How well do first-principles methods describe Ca3V2Si3O12 (Ia-3d)?

Density
- calculated, r2SCAN+U: 3.76 g/cm³
- experiment: 3.765 g/cm³ (garnet, 298 K, X-ray diffraction)
- experiment: 3.76 g/cm³ (garnet)
- experiment: 3.74 g/cm³ (goldmanite (garnet))